Simulation summary

rev-vdW-DF2 predicts that an adlayer of atomic O on Al/Cu-terminated θ-CuAl2(101) (1.41 nm² cell) (remark: not checked against measurements) has a mean formation energy per adsorbate at 0.7 per nm², against O2(g) of -4.08 eV.
optB88-vdW//rev-vdW-DF2 predicts that an adlayer of CHC on Al-terminated Ni2Al3(10-11) (1.21 nm² cell) (remark: not checked against measurements) has a mean formation energy per adsorbate at 0.8 per nm², against CH4(g) and H2(g) of 2.59 eV, a mean formation energy per adsorbate at 1.7 per nm², against CH4(g) and H2(g) of 2.61 eV, a mean formation energy per adsorbate at 3.3 per nm², against CH4(g) and H2(g) of 2.77 eV, a mean formation energy per adsorbate at 4.1 per nm², against CH4(g) and H2(g) of 2.80 eV, a mean formation energy per adsorbate at 5.8 per nm², against CH4(g) and H2(g) of 3.08 eV and a mean formation energy per adsorbate at 6.6 per nm², against CH4(g) and H2(g) of 3.17 eV.
rev-vdW-DF2 predicts that layer of P adatoms on the Al-terminated (100) surface of NiAl (1.0 nm² cell) (remark: not checked against measurements) has a mean formation energy per adsorbate at 1.0 per nm², against PH3(g) and H2(g) of -2.01 eV, a mean formation energy per adsorbate at 4.0 per nm², against PH3(g) and H2(g) of -1.71 eV, a mean formation energy per adsorbate at 6.0 per nm², against PH3(g) and H2(g) of -1.36 eV, a mean formation energy per adsorbate at 10.0 per nm², against PH3(g) and H2(g) of -0.93 eV, a mean formation energy per adsorbate at 12.1 per nm², against PH3(g) and H2(g) of -0.81 eV and a mean formation energy per adsorbate at 13.1 per nm², against PH3(g) and H2(g) of -0.73 eV.
r²SCAN+rVV10//rev-vdW-DF2 predicts that CH2CHCH2/Ir(100) (1.19 nm² cell) (remark: a forced packing, past saturation) has a mean formation energy per adsorbate at 6.7 per nm², against CH4(g) and H2(g) of 2.82 eV.